ordered AlAs0.5Sb0.5 (#115) by r2SCAN meta-GGA -> transverse elastic wave velocity in the polycrystal 3.080 km s⁻¹, Debye temperature (elastic) 343.5 K
Sc5GaN6 (#187) by GGA-PBEsol -> transverse elastic wave velocity in the polycrystal 4.122 km s⁻¹, Debye temperature (elastic) 586.8 K
MgMnS2 (#115) by GGA-PBE -> transverse elastic wave velocity in the polycrystal 2.619 km s⁻¹, Debye temperature (elastic) 313.1 K
CoMo2 (#69) by vdW-DF-cx -> transverse elastic wave velocity in the polycrystal 2.800 km s⁻¹, Debye temperature (elastic) 393.4 K
Al4SeS3 (Pm) by GGA-PBEsol -> transverse elastic wave velocity in the polycrystal 2.457 km s⁻¹, Debye temperature (elastic) 285.0 K
InGaAlN3 (P63mc) by GGA-PBEsol -> transverse elastic wave velocity in the polycrystal 3.829 km s⁻¹, Debye temperature (elastic) 549.6 K
RhCo (Fd-3m) by SevenNet-l3i5 (machine-learned potential) -> transverse elastic wave velocity in the polycrystal 2.778 km s⁻¹, Debye temperature (elastic) 396.8 K
Al3PAs2 (#156) by GGA-PBEsol -> transverse elastic wave velocity in the polycrystal 3.553 km s⁻¹, Debye temperature (elastic) 419.6 K
B3N2P (#8) by GFN1-xTB (tight binding) -> transverse elastic wave velocity in the polycrystal 8.259 km s⁻¹, Debye temperature (elastic) 1365 K
scandium(III) nitride (ScN) (#194) by r2SCAN+rVV10 -> transverse elastic wave velocity in the polycrystal 5.701 km s⁻¹, Debye temperature (elastic) 826.8 K; vs measured: ScN (Fm-3m): Debye temperature = 721 K
ordered GaP0.2As0.8 (#82) by WC -> transverse elastic wave velocity in the polycrystal 2.940 km s⁻¹, Debye temperature (elastic) 344.4 K
In2PAs (P-4m2) by RPBE -> transverse elastic wave velocity in the polycrystal 2.376 km s⁻¹, Debye temperature (elastic) 255.4 K